Simulation summary

When rock-salt NaF [Fm-3m] (-3% biaxial strain in the (111) plane) is calculated with r²SCAN, the total energy per atom referenced to zero strain is 7.190 meV/atom and the direction-averaged in-plane stress σip (positive for tension) is -3.370 GPa.

When ZnBeSeTe [No. 156] (P = 1.5 GPa) is calculated with DD-RSH-CAM, the calculated smallest direct gap is 2.689 eV.

When PbBiO2F [P21/m] is calculated with mBJ, the calculated smallest direct gap is 3.303 eV.

When Ca3N2 (Ia-3) is measured, the formation enthalpy is -103.2 kcal/mol. When Ca3N2 [No. 12] is calculated with r²SCAN, the heat of formation is -0.9 eV atom⁻¹.

When CaTl2GeS4 [No. 121] is calculated with LDA, the calculated E_gap is 0.6 eV.

When Ni2FeMgC [No. 123] is calculated with LDA, the mean atomic volume is 10 Å3/atom.

We ran v2-sregTM on Fe2Sr2OS2Cl2 [No. 139] (-1% strain applied along the [001] axis) and found that its DOS within ~0.2 eV of EF is 0.513 states/eV per atom, its DOS spin polarization near EF is -25.29 % and its maximum site-projected spin moment is 3.481 μ_B.

We ran GGA-PBEsol on AgSi [Immm] and found that its lowest ω_opt(Γ) (< 0 if imaginary) is 41.62 cm-1.

When IrCuAl2 [Cmme] is calculated with HSE (remark: doubtful: it includes the strain energy of another functional's geometry), the heat of formation is -0.8 eV atom⁻¹.

When Zn2Cd2Se3Te [No. 6] is calculated with Stillinger-Weber (force field), the lowest ω_opt(Γ) (< 0 if imaginary) is 70.63 cm-1.

When CuInYMg [No. 216] is calculated with GGA-PBEsol, the Debye temperature from elastic constants is 265.2 K.

We ran GGA-PBEsol on GaHg2AgO4 [No. 121] and found that its lowest ω_opt(Γ) (< 0 if imaginary) is -41.17 cm-1.

When NiLa2O2 [No. 139] is calculated with GGA-PBEsol (remark: doubtful: the cell's symmetry or starting geometry may have kept it from a lower structure), the DOS within ~0.2 eV of EF is 0.641 states/eV per atom, the DOS spin polarization near EF is -25.74 % and the maximum site-projected spin moment is 0.406 μ_B.

We ran PET-OMat-S (machine-learned potential) on GaAgLaCa [No. 216] and found that its GH is 21.58 GPa, its E_Hill is 56.00 GPa, its C11 is 65.37 GPa, its C12 is 36.34 GPa, its C44 is 28.16 GPa and its νH is 0.297.

We ran r2SCAN+D4 on ZnCa2O3 [No. 164] and found that its me* is 0.41 mₑ.

When Al4In2N5As [No. 8] is calculated with r²SCAN, the DOS within ~0.4 eV of EF is 0.036 states/eV per atom and the highest zone-center phonon frequency of the computed cell is 739.9 cm-1.

When K2GeBr4 [No. 12] ((001)-plane biaxial strain: +0.5%) is calculated with r²SCAN, the calculated E_gap is 2.6 eV.

When Sc3LaS4 [No. 221] ((001)-plane biaxial strain: -1.5%) is calculated with SCAN+rVV10, the DOS within ~0.2 eV of EF is 0.528 states/eV per atom, the total energy per atom referenced to zero strain is 8.630 meV/atom and the direction-averaged in-plane stress σip (positive for tension) is -4.407 GPa.

We ran r2SCAN+rVV10 on Ba2CoI6 [No. 12] (remark: without LO-TO splitting) and found that its maximum zone-center phonon frequency (no LO-TO splitting) is 224 cm-1.

When SnCaO3 [No. 63] (-1% strain applied along the [100] axis) is calculated with r²SCAN (remark: without LO-TO splitting), the maximum zone-center phonon frequency (no LO-TO splitting) is 695 cm-1.

When CuHf2As4 [No. 115] is calculated with MACE-MPA-0 (machine-learned potential) (remark: without LO-TO splitting), the maximum zone-center phonon frequency (no LO-TO splitting) is 200 cm-1.

We ran LDA on MgNaBN2 [No. 119] and found that its me* is 0.46 mₑ.

When Pb5S3Se2 [C2/m] is calculated with PET-OMAD-S (machine-learned potential) (remark: without LO-TO splitting), the maximum zone-center phonon frequency (no LO-TO splitting) is 192 cm-1.

When Cd2Zn2STe3 [Amm2] is calculated with HSE, the mean atomic volume is 30 Å3/atom.